DFT results

Al1 As4 B3 [P-43m], -4.5% biaxial strain in the (001) plane / LDA / harmonic average of the effective mass of holes over crystal directions: 0.239 m0
Ge1 O8 Si2 Sn1 [Pmmm], +2.4% uniaxial strain along [010], other dimensions held / PBEsol / harmonic average of the effective mass of holes over crystal directions: 1.425 m0 / strain energy Es: 7.664 meV/atom / σ_uniaxial (tensile > 0): 11.04 GPa
Al1 As1 B1 Sb1 [R3m] / PBE / harmonic average of the effective mass of holes over crystal directions: 0.205 m0 / Hill shear modulus: 53.82 GPa / Young's modulus (Voigt–Reuss–Hill average): 130.3 GPa / elastic stiffness coefficient c11: 153.5 GPa / elastic stiffness coefficient c12: 35.03 GPa
Cd1 S1 [P3m1] / PBE / harmonic average of the effective mass of holes over crystal directions: 0.302 m0 [experiment: Cd1 S1 (wurtzite, zincblende): hole mass 0.8 m_e (300 K)]
In1 N8 Sc1 Y6 [C2/m], +2.25% uniaxial strain along [001], other dimensions held / PBE / harmonic average of the effective mass of holes over crystal directions: 0.489 m0 / strain energy Es: 6.422 meV/atom / σ_uniaxial (tensile > 0): 6.531 GPa
C5 Si4 Sn1 [R3m] / GFN1-xTB (tight binding) / harmonic average of the effective mass of holes over crystal directions: 1.028 m0
Pb3SnZr2O9 [Cmmm] / PBEsol (remark: doubtful) / harmonic average of the effective mass of holes over crystal directions: 1.656 m0
As1 Be1 Na1 [F-43m] / PBEsol / harmonic average of the effective mass of holes over crystal directions: 0.210 m0
O4 Si1 Sn1 [C2] / RPBE (remark: doubtful) / harmonic average of the effective mass of holes over crystal directions: 7.074 m0
In2 N5 Sc3 [C2/m], +0.5% uniaxial strain along [001] / PBE (remark: doubtful: the differences between the cells may be largely numerical noise or rounding) / harmonic average of the effective mass of holes over crystal directions: 0.478 m0
Al1 B5 N6 [P-62m], +1.5% uniaxial strain along [1-100] / GFN1-xTB (tight binding) (remark: doubtful) / harmonic average of the effective mass of holes over crystal directions: 1.484 m0
BeCd4Zn3Te8 [Pm], -1% biaxial strain in the (100) plane / PBE+D3(BJ) / harmonic average of the effective mass of holes over crystal directions: 0.273 m0
O4 Pb3 Sn1 [Pm] / LDA (remark: doubtful) / harmonic average of the effective mass of holes over crystal directions: 1.002 m0
orthorhombic ZnSiN2 [Pna21], +1.5% uniaxial strain along [010] / PBE+D3(BJ) / harmonic average of the effective mass of holes over crystal directions: 1.157 m0 / strain energy Es: 1.932 meV/atom / σ_uniaxial (tensile > 0): 4.068 GPa
La4 O12 Ti3 [R-3], -2.25% biaxial strain in the (0001) plane / PBEsol (remark: doubtful) / harmonic average of the effective mass of holes over crystal directions: 2.696 m0
Bi1 Sb1 Se1 Te2, two-dimensional crystal, +2% biaxial strain in its plane / PBE / harmonic average of the effective mass of holes over crystal directions: 0.599 m0 / strain energy Es: 5.470 meV/atom / mean in-plane 2D stress (positive = tensile): 1.427 N/m
Sn3CdO4 [C2/m] / LDA / harmonic average of the effective mass of holes over crystal directions: 1.236 m0
Cd1 O10 Sn4 Zn1 [Amm2] / r²SCAN (remark: doubtful) / harmonic average of the effective mass of holes over crystal directions: 1.253 m0
Hf2 O8 Sn1 Zr1 [Cmmm], at 3 GPa / PBE / harmonic average of the effective mass of holes over crystal directions: 1.890 m0
LuYAl2O6 [R32] / r²SCAN / harmonic average of the effective mass of holes over crystal directions: 0.936 m0
Mo4 S3 Se4 Te1 [Cm], +2% uniaxial strain along [100] / GFN1-xTB (tight binding) (remark: doubtful) / harmonic average of the effective mass of holes over crystal directions: 1.664 m0
Ge1 O6 Si2 Zn1 [R3] / mBJ / harmonic average of the effective mass of holes over crystal directions: 1.764 m0
Ge1 Hf2 O8 Si1 [I-4] / r²SCAN (remark: doubtful) / harmonic average of the effective mass of holes over crystal directions: 1.512 m0
Al2B2N3P [Pmm2] / SCAN (remark: doubtful) / harmonic average of the effective mass of holes over crystal directions: 0.966 m0
Al2 La2 O9 Y2 [P3m1] / PBE (remark: doubtful) / harmonic average of the effective mass of holes over crystal directions: 6.978 m0
Al2 Ge1 O7 Si1 [Cm] / revPBE (remark: doubtful) / harmonic average of the effective mass of holes over crystal directions: 1.905 m0
Br2 Cl1 Cs1 Pb1 [P4/mmm] / WC / harmonic average of the effective mass of holes over crystal directions: 0.121 m0
Al2 As1 Sb1 [P-4m2] / PBEsol / harmonic average of the effective mass of holes over crystal directions: 0.188 m0 / Hill shear modulus: 33.38 GPa / Young's modulus (Voigt–Reuss–Hill average): 84.89 GPa / elastic stiffness coefficient c11: 113.1 GPa / elastic stiffness coefficient c12: 26.36 GPa
Cd2 Mg2 S1 Se1 Te2 [Pmm2], -1% biaxial strain in the (001) plane / PBE (remark: doubtful) / harmonic average of the effective mass of holes over crystal directions: 0.313 m0
Hf3 O8 Si1 [C2/m], +2% biaxial strain in the (010) plane / PBE / harmonic average of the effective mass of holes over crystal directions: 2.621 m0 / mean biaxial stress (tension positive): 6.756 GPa
Ba1 O6 Pb2 Sr1 [Imm2] / WC / harmonic average of the effective mass of holes over crystal directions: 2.159 m0
Zr2GeSiO8 [Cmmm] / optB88-vdW / harmonic average of the effective mass of holes over crystal directions: 1.771 m0